- C₁₀H₁₂O₈ in P-1: BLYP+D3 (remark: doubtful) orientationally averaged effective hole mass (harmonic average) 5.804 mₑ
- CaZnAsI in R-3m, +5.4% shear, axes [1-100] and [0001]: rev-vdW-DF2 orientationally averaged effective hole mass (harmonic average) 0.284 mₑ, elastic strain energy 1.354 meV per atom, shear stress 0.184 GPa
- Al₆MoO₁₂ in R-3: r²SCAN (remark: doubtful) orientationally averaged effective hole mass (harmonic average) 1.020 mₑ
- CH₇Ga₃O in P-1, biaxial ε_∥ = -1.2%, (010) plane: rVV10 (remark: doubtful) orientationally averaged effective hole mass (harmonic average) 1.002 mₑ
- SnPbCd₂Br₄I₄ in P-1, biaxial ε_∥ = +1.5%, (100) plane: rVV10 orientationally averaged effective hole mass (harmonic average) 1.344 mₑ, elastic strain energy 1.699 meV per atom, average in-plane stress (tensile positive) 0.489 GPa
- IrSeF in P3m1: r2SCAN+D3(BJ) orientationally averaged effective hole mass (harmonic average) 0.684 mₑ, Hill-averaged shear modulus G_H 35.41 GPa, Young's modulus E in the Hill approximation 89.31 GPa, second-order elastic constant C11 195.7 GPa, second-order elastic constant C12 64.52 GPa
- Sb₄SSeTe₄ in Cm: rVV10 (remark: doubtful: the gap is so narrow that the bands may be inverted) orientationally averaged effective hole mass (harmonic average) 0.197 mₑ
- C₇H₃BrN₄ in P2₁, at 1.5 GPa: LDA orientationally averaged effective hole mass (harmonic average) 1.401 mₑ
- Mg2ZrPbO6 in R3, +1% biaxial strain in the (0001) plane: r²SCAN (remark: doubtful) orientationally averaged effective hole mass (harmonic average) 2.149 mₑ
- C₆H₇NO₃ in P2₁/m, at 6 GPa: HLE17 (remark: doubtful) orientationally averaged effective hole mass (harmonic average) 2.083 mₑ
- hcp Ar in P63/mmc: rVV10 (remark: doubtful) orientationally averaged effective hole mass (harmonic average) 2.470 mₑ
- Li₃PSe₄ (lithium tetraselenophosphate) in Pmn2₁: PBEsol orientationally averaged effective hole mass (harmonic average) 1.155 mₑ
- AgSc₄AlSe₈ in P-42m, ε = +2.4% along [100], all other strain components zero: r²SCAN orientationally averaged effective hole mass (harmonic average) 1.396 mₑ, elastic strain energy 1.528 meV per atom, σ (uniaxial, tension positive) 0.797 GPa
- LaAuO₂ in Pnnm, biaxial ε_∥ = +1%, (010) plane: mBJ (remark: doubtful) orientationally averaged effective hole mass (harmonic average) 1.303 mₑ
- C₂As₂O₆S₂ in C2/c, at 6 GPa: r2SCAN+D3(BJ) orientationally averaged effective hole mass (harmonic average) 0.817 mₑ
- Mg3Cd3S4Se2 in P3m1, +3% biaxial strain in the (0001) plane: GAM orientationally averaged effective hole mass (harmonic average) 0.559 mₑ, elastic strain energy 11.35 meV per atom, average in-plane stress (tensile positive) 2.392 GPa
- C₂₆H₁₆Te₂ in P2/c: vdW-DF-cx orientationally averaged effective hole mass (harmonic average) 2.319 mₑ
- CSe₂ (carbon diselenide) in P4₂/mnm, at 2 GPa: HSE06 (remark: doubtful) orientationally averaged effective hole mass (harmonic average) 0.553 mₑ
- Cs₂BaClI₃ in Immm: PBEsol (remark: doubtful) orientationally averaged effective hole mass (harmonic average) 2.054 mₑ
- KAlSnPbO₆ in R3: r²SCAN (remark: doubtful) orientationally averaged effective hole mass (harmonic average) 3.580 mₑ
- 1T-PtS2 in P-3m1: GLLB-SC (remark: doubtful) orientationally averaged effective hole mass (harmonic average) 0.606 mₑ
- C18H12N4 in P-1, at 1.5 GPa: HSE06+D3(BJ) (remark: doubtful) orientationally averaged effective hole mass (harmonic average) 0.583 mₑ
- Na₂YBiTe₄ in P2/m: LDA (remark: doubtful) orientationally averaged effective hole mass (harmonic average) 0.351 mₑ
- ZnSnSe₃ in R-3: HLE17 orientationally averaged effective hole mass (harmonic average) 0.513 mₑ
- C₈H₈O₂Se₂ in P-1, lattice parameters set to C₈H₈O₂S₂ values: rVV10 (remark: doubtful) orientationally averaged effective hole mass (harmonic average) 4.340 mₑ
- GaCuS₂ in R-3m: PBEsol orientationally averaged effective hole mass (harmonic average) 0.606 mₑ; vs experimental value: GaCuS2 (phase not stated): hole mass 0.69 m_e (average)
- orthopyroxene magnesium metagermanate, biaxial ε_∥ = -2.25%, (001) plane: r2SCAN+D3(BJ)-ATM orientationally averaged effective hole mass (harmonic average) 6.471 mₑ, elastic strain energy 8.357 meV per atom, average in-plane stress (tensile positive) -5.399 GPa
- RbTaBr₆ in R-3m, lattice parameters set to RbTaCl₆ values: SCAN orientationally averaged effective hole mass (harmonic average) 1.186 mₑ
- Sr₂Cu₂MgO₂Se₂ in I4/mmm: GAM orientationally averaged effective hole mass (harmonic average) 0.587 mₑ
- SrGeF₆ (strontium hexafluorogermanate) in R-3m: SCAN orientationally averaged effective hole mass (harmonic average) 2.750 mₑ
- SrCa5Te6 in C2/m: mBJ orientationally averaged effective hole mass (harmonic average) 0.405 mₑ
- PbZrO₃ (lead zirconate) in Amm2, +3% shear, axes [100] and [010]: r²SCAN orientationally averaged effective hole mass (harmonic average) 0.611 mₑ, elastic strain energy 2.979 meV per atom, shear stress 2.167 GPa